DFT results

formula & symmetry & functional & result \\
\hline
PtGa$_2$Al$_6$ & Immm, orthorhombic & r2SCAN meta-GGA & 3p-projected electron count per Al site in the occupied bands 1.9; Al 3p-band center vs. E$_F$ (occupied states) -4.39 eV \\
Na(O$_2$)$_2$ & P4/mbm, tetragonal & r2SCAN meta-GGA & 2p-projected electron count per O site in the occupied bands 4.0; band center ε_2p − E$_{VBM}$ of occupied O states -5.52 eV \\